First-principles data

One H2O molecule in SiO<sub>2</sub> in the amorphous state was studied in PBE0-D3(BJ) on r2SCAN+rVV10 geometries (remark: not checked against measurements; a learned potential made the glass), where its energy of solution at the energetically preferred site (w.r.t. the free gas, negative means bound, median of 5 model cells) equals -0.43 eV.
Within r2SCAN, a Ga atom (bonded to 4 O; 3.20 Å from the defect) at an O vacancy holding two H (charge 0; as two H on metals; the missing O was bonded to 3 Ga; nearest metals Ga at 1.8 Å, Ga at 1.8 Å, Ga at 2.5 Å, Ga at 3.1 Å and Ga at 3.5 Å) in Ga<sub>2</sub>O<sub>3</sub> in the amorphous state (remark: not checked against measurements; a learned potential made the glass; with the core hole its sign may differ) is found to have an initial-state Ga 1s binding energy relative to the average for gallium in the defect-free film of 0.03 eV and a Ga 1s binding energy shift in the initial-state approximation, relative to the same atom without the defect of 0.12 eV.
Within CCSD(T)//ωB97X-D3(BJ), the gas-phase dissociative ionization e⁻ + Al(dmae) → Al + dmae⁺ (rearranged) + 2 e⁻ (dmae: 2-dimethylaminoethoxo) (remark: not checked against measurements) is found to have a 0 K thermochemical limit for the reaction of 10.14 eV.
self-trapped holes (a peroxide at charge +2) in amorphous In-Ga oxide (In:Ga = 2:1) (on atoms within a few Å of an O site at the top of the valence band, originally bonded to Ga at 1.88 Å, In at 2.09 Å, In at 2.55 Å) was studied in HSE06 (relaxed in HSE06) (remark: a learned potential made the glass; not checked against measurements, and a related check on crystals missed; one site in one model), where its effective electron correlation energy (U) equals -0.77 eV.
Within r2SCAN, amorphous Al<sub>2</sub>O<sub>3</sub> with one added Sb atom (q = +3, average of the lowest-energy sites of the cells) (remark: this method missed its lab check; a learned potential made the glass) is found to have a nearest-neighbor distance of Sb of 1.99 angstrom.
the gas-phase reaction AlH3(NMe3) → AlH2(NMe3) + H was studied in r2SCAN-D4//PBE0-D3(BJ) (remark: not checked against measurements), where its BDE at 298 K equals 352.9 kJ/mol.
Within RPBE//r2SCAN+rVV10, the reaction Co* + 2 CH3COOH(g) → Co(CH3COO)2(g) + H2(g) at the added Co atom (originally bonded to 3 Co) on Co(0001) with an adatom (1.31 nm² cell) (remark: not checked against measurements; another spin state is close in energy) is found to have an overall energy of reaction per atom etched of 0.68 eV.
the gas-phase ligand exchange Cu(P(CH3)3)Cp + AlH3 → CuH(P(CH3)3) + AlH2Cp was studied in collision-limit rate theory on ωB97M-V//ωB97X-D3(BJ) (remark: not checked against measurements; no saddle was found, and the real rate may be far lower; one step's saddle wasn't found in DFT), where its log10 of the upper-bound bimolecular rate constant in cm³/(molecule·s) at 100 °C (high-pressure limit) equals -13.3, its log10 of the upper-bound bimolecular rate constant in cm³/(molecule·s) at 200 °C (high-pressure limit) equals -12.2, its log10 of the upper-bound bimolecular rate constant in cm³/(molecule·s) at 300 °C (high-pressure limit) equals -11.5 and its log10 of the upper-bound bimolecular rate constant in cm³/(molecule·s) at 400 °C (high-pressure limit) equals -11.0.
Within DD-r2SCAN, the Va<sub>O</sub>-Va<sub>In</sub> associate in GaInO<sub>4</sub>Zn (P2/m, no. 10) (cation-ordered, In site with 6 O neighbours (mean 2.19 Å) and O site with 3 In + 1 Zn neighbours (mean 2.12 Å), moment 1 μB in charge state +2 and 2 μB in charge state +1, metastable configuration at charge +2) (remark: may be a broken-symmetry spin state; one charge is never the lowest (negative U); such values missed their lab check) is found to have an energy of the effective phonon mode at charge +2, 1D configuration coordinate for the +2/+1 transition of 27 meV, a reorganization energy in charge state +1, from the optimized geometry of charge state +2 of 1.30 eV, a Huang-Rhys parameter for charge state +1, from the relaxed geometry of charge state +2 of 36, an energy of the effective phonon mode at charge +1, 1D configuration coordinate for the +2/+1 transition of 32 meV and a 0 K emission peak width (FWHM) for capture of a CBM electron by the +2 charge state of 0.54 eV.
Within LAK on r2SCAN geometries, an O atom (bonded to 2 In and 2 Zn; 3.00 Å from the defect) at interstitial H (charge -1; as H on metal; nearest metals In at 1.7 Å, Zn at 2.4 Å, Zn at 2.4 Å, Zn at 2.5 Å and In at 2.8 Å) in In-Ga-Zn oxide (amorphous, 3:1:2 metal atomic ratio) (remark: such values missed their lab check; a learned potential made the glass; usually not the lowest form at this charge) is found to have a ¹⁷O quadrupolar coupling constant C_Q of -1.80 MHz.
An O atom (bonded to 2 In, 1 Ga and 1 Zn; 2.91 Å from the defect) at interstitial H (charge +1; as a hydroxyl; nearest metals Ga at 2.4 Å, In at 2.6 Å, In at 2.6 Å, In at 2.9 Å and Ga at 3.2 Å) in In-Ga-Zn oxide (amorphous, 4:1:1 metal atomic ratio) was studied in r2SCAN (remark: not checked against measurements; a learned potential made the glass; without the cell's charged background, about 0.2 eV higher per unit of positive charge; with the core hole its sign may differ), where its initial-state O 1s binding energy relative to the average for oxygen in the defect-free film equals 0.21 eV and its O 1s binding energy shift in the initial-state approximation, relative to the same atom without the defect equals 0.10 eV.
the formation of [B(H<sub>3</sub>SiO<sub>4</sub>)(OH)<sub>3</sub>]⁻ and H<sub>2</sub>O from [B(OH)<sub>4</sub>]⁻ and H<sub>4</sub>SiO<sub>4</sub> in aqueous media (ligand, in any protonation state: silicate) was studied in DLPNO-CCSD(T)/CBS//B3LYP-D4 plus ωB97M-V/SMD solvation with no outer waters (remark: not checked against measurements, and ωB97M-V/SMD's mean absolute error on binding constants is 8.1 log units), where its logarithm of the equilibrium constant (log_10 K) at 25 °C equals 2.2.